Calculated properties

Compound	System	Method	min. nonbonded d(H···C), H in adsorbate, C in surface [Å]
SiH2(NEt2)2 adsorbed on a free sheet of graphene	0.77 intact molecules per nm²	r2SCAN+rVV10	2.78